Within DFT-LDA, TiSi$_5$N$_8$ [I$\bar{4}$, No. 82] (at p = 9 GPa) (remark: doubtful) is found to have a hole eff. mass (directional harmonic avg.) of 1.551 mₑ.
Within GLLB-SC, silver bromide (AgBr) [Cmcm, No. 63] (in the InBr lattice) (remark: doubtful) is found to have a hole eff. mass (directional harmonic avg.) of 1.559 mₑ. When unstrained AgBr (Fm-3m) is measured, the hole mass is 0.79 m_e (single crystal, polaron mass; one of two values from band anisotropy, cyclotron resonance).
B-tantalum pentoxide was studied in mBJ (remark: doubtful), where its hole eff. mass (directional harmonic avg.) equals 3.810 mₑ.
open-framework silicon (Si24) [Cmcm, No. 63] (-3.6% [010] uniaxial strain, lateral dimensions fixed) was studied in GGA-PBE, where its hole eff. mass (directional harmonic avg.) equals 0.297 mₑ, its E$_{strained}$ − E$_{unstrained}$ equals 17.79 meV per atom and its stress along the uniaxial loading direction (positive for tension) equals -7.288 GPa. When unstrained Si (phase not stated) is measured, the hole mass is 0.16 m_e (lowest hole mass).
Within r2SCAN meta-GGA, IGZO (InGaZnO$_4$) [R3m, No. 160] is found to have a hole eff. mass (directional harmonic avg.) of 1.168 mₑ.
demicheleite-(I) (BiSI) [Pnma] was studied in r2SCAN+D3(BJ), where its hole eff. mass (directional harmonic avg.) equals 1.008 mₑ.
Within GGA-PBE, KInS2 [R-3m] is found to have a hole eff. mass (directional harmonic avg.) of 0.691 mₑ.
CdMgSSe [P3m1] (+1.5% uniaxial strain along [1-100]) was studied in r2SCAN meta-GGA, where its hole eff. mass (directional harmonic avg.) equals 0.472 mₑ.
MgInAlO$_4$ [Imma, No. 74] ((001) biaxial strain, ε = -0.75%) was studied in GGA-PBEsol, where its hole eff. mass (directional harmonic avg.) equals 1.431 mₑ, its E$_{strained}$ − E$_{unstrained}$ equals 0.948 meV per atom and its half-trace of the in-plane stress tensor (compression negative) equals -1.605 GPa.
Within GGA-PBEsol, InGa$_2$Al$_2$P$_5$ [R3m, No. 160] ((11$\bar{2}$0) biaxial strain, ε = +3%) is found to have a hole eff. mass (directional harmonic avg.) of 0.280 mₑ, an E$_{strained}$ − E$_{unstrained}$ of 19.25 meV per atom and a half-trace of the in-plane stress tensor (compression negative) of 4.752 GPa.
Within r2SCAN meta-GGA, scandium aluminate (ScAlO$_3$) [Pm$\bar{3}$m, No. 221] is found to have a hole eff. mass (directional harmonic avg.) of 0.658 mₑ and an E − E(R$\bar{3}$c) of 330.3 meV per atom.
rock-salt ZnO [Fm-3m] (+1.6% biaxial strain in the (001) plane) was studied in GGA-PBEsol, where its hole eff. mass (directional harmonic avg.) equals 0.749 mₑ, its E$_{strained}$ − E$_{unstrained}$ equals 3.113 meV per atom and its half-trace of the in-plane stress tensor (compression negative) equals 3.224 GPa. In the lab, unstrained ZnO (P63mc) shows a hole mass of 0.59 m_e (overall value).